## Cs5H4Br (space group C2/m, No. 12), V_H^0 defect (site 2 of 2), pure-element reservoirs, 30-atom supercell
PBEsol+D3(BJ) results
remark: doubtful: it includes the strain energy of another functional's geometry
ΔE_f: 1.37 eV

## V3W3Cr2, slab cut parallel to the (010) plane, ~8 Å slab cut parallel to {110} of the tetragonal parent structure, with Nb occupying the outermost V sites
HSE12s results
work function Φ: 4.85 eV

## Ni2VPO7 (space group Cm, No. 8)
r²SCAN+rVV10 results
calculated largest energy gap near the Fermi level: 1.825 eV
calculated HOMO-LUMO gap: 1.825 eV

## CrNbCN (space group R3m, No. 160)
r2SCAN meta-GGA results
polycrystalline longitudinal sound velocity: 8.385 km/s
speed of sound (shear waves, polycrystal): 4.892 km/s
θ_D from the mean sound velocity: 748.2 K

## HfNbMn2 (space group Fm-3m, No. 225), Mn_Hf^0 defect, calculated in a cell of 32 atoms
GGA-PBEsol results
average outward relaxation of the first-neighbor shell around the defect: -0.078 Å
displacement d_max of the most displaced host atom: 0.078 Å

## BaAlP2O8 (space group P-3m1, No. 164)
optB88-vdW results
remark: doubtful: it includes the strain energy of another functional's geometry
E_form: -2.78 eV/atom

## Na2UO4 (space group Pbam), (100) surface, 8.5 Å film
HSE06 hybrid DFT results
surface energy: 0.53 J m-2

## Zr3Pt2PdZn3(10-10) surface (space group P-62m, No. 189), t_film = 18.6 Å
DFT-LDA results
calculated VBM–CBM gap: 0.00 eV